Computed values

Calculations on MoO<sub>3</sub> (molybdic oxide) [R-3c] with r²SCAN yield a density of 4.697 g/cm3, an a-axis lattice constant of 5.182 Å, a cell length c of 13.13 Å and a mean bond length between the Mo site and its 6 nearest neighbours of 1.897 Å. Measurements on MoO3 (molybdite, orthorhombic, Pnma) find a density of 4.692 g/cm³ (294 K).